Simulation summary

Fe2Pd4CuPt [Cmmm] by AM05 => net spin moment 0.96 μB/atom